DFT results

crystal, case, functional, remark, result
vacuum-separated ZrO₂ (001) slab containing 6 cation planes and constructed from the tetragonal structure (space group P42/nmc), "indexed on a 3.6 × 3.6 × 5.2 Å cell, with 1 × (3 O replaced by 2 N) on each face per 26 Å² cell", r2SCAN+rVV10, not checked against measurements; it may have no barrier to the lower form; only metastable; the k-mesh can miss a band edge, "two-surface average ionization energy (IE) 5.00 eV; depth of the conduction band minimum below the vacuum level, averaged over both faces 2.80 eV; computed E_gap (counting any surface states) 2.2 eV"
a free-standing (112) film of 8 cation layers cut from tetragonal (P42/nmc) HfO2, "indexed on a 3.6 × 3.6 × 5.2 Å cell, at -1.5% biaxial strain, bare", r2SCAN+rVV10, the same calculation in HSE06 missed its lab check; it may have no barrier to the lower form; only metastable; the k-mesh can miss a band edge, average bulk-referenced IP of the two surfaces 7.32 eV
a free-standing (100) film of 3 cation layers cut from polar orthorhombic (Pca21) Hf0.5Zr0.5O2, "polar axis c, Hf and Zr in alternate planes, bare, faces named by its polarization as cut", one-shot HSE06 on r2SCAN+rVV10 orbitals and geometries, "not checked against measurements; the film left that phase as it relaxed, and what it became depends on the search; the k-mesh can miss a band edge", ionisation energy EI on the P+ side 8.34 eV; ionization energy (IE) at the face with negative polarization charge 8.34 eV; E_vac − E_CBM at the positive polar face 2.98 eV; depth of the conduction band minimum below the vacuum level of the negative polar face 2.98 eV; computed E_gap (counting any surface states) 5.4 eV
a free-standing (110) film of 4 cation layers cut from anatase (I41/amd) TiO2, bare, one-shot HSE06 on r2SCAN+rVV10 orbitals and geometries, not checked against measurements; the k-mesh can miss a band edge, two-surface average ionization energy (IE) 8.22 eV
isolated GaN(112̄0) slab of 10 cation planes built from the P6_3mc wurtzite phase, with 4 H2O taken up on each face per 29 Å² cell, one-shot HSE06 on r2SCAN+rVV10 orbitals and geometries, not checked against measurements; some molecules are loosely bound and turn easily; sensitive to the arrangement of H; the k-mesh can miss a band edge, "two-surface average ionization energy (IE) 6.12 eV; depth of the conduction band minimum below the vacuum level, averaged over both faces 2.56 eV; computed E_gap (counting any surface states) 3.5 eV"